DFT results

Compound	Symmetry	Case	Method	Result
Mn2Ga2S5	P-3m1	-	r²SCAN+rVV10	bulk modulus B0 47 GPa
MgBeS2	I-42d	-	DFT-r2SCAN	mass per unit volume 2.23 g/cm^3; energy relative to competing phases 63 meV atom⁻¹; atomization energy per atom 4.24 eV atom⁻¹
Ni10Ge3O16	R-3m	-	r²SCAN+U	mass per unit volume 6.18 g/cm^3; energy relative to competing phases -3 meV atom⁻¹
BaPdAs2O7	C2/m	-	r²SCAN+rVV10	bulk modulus B0 46 GPa
Ba2YSb3Te8	P2_1/m	-	r²SCAN+rVV10	net spin moment 0.00 μ_B/atom
KBaBi	F-43m	-	DD-r²SCANH with spin-orbit coupling	Eg^dir − Eg (DD-r2SCANH) 0.53 eV
CaAl2C2	Pnma	-	DFT-r2SCAN	heat of formation -0.27 eV atom⁻¹
Ta2B	I4/m	spin-orbit: if heavy	Ziman's formula (on r²SCAN's electron-phonon coupling, with PBEsol's spin-orbit correction)	temperature coefficient of the phonon-limited resistivity at 300 K (r2SCAN, with any spin-orbit correction) 0.384 % per K
InN	Pbam	temperature: 300	Boltzmann equation in r²SCAN	mean fractional phonon linewidth ⟨Γ/ω⟩ at T = 300 K from r²SCAN 0.3 %; relative coherence contribution to the lattice thermal conductivity at 300 K (BTE, r2SCAN) 0.31 %
Ag6PbBr8	Fm-3m	-	r²SCAN+rVV10	heat of formation -0.54 eV atom⁻¹
Re4Al3	I4/mmm	-	DFT-r2SCAN	G 153 GPa; elastic modulus 382 GPa
Si3As4	C2/m	-	DFT-r2SCAN	bulk modulus B0 25 GPa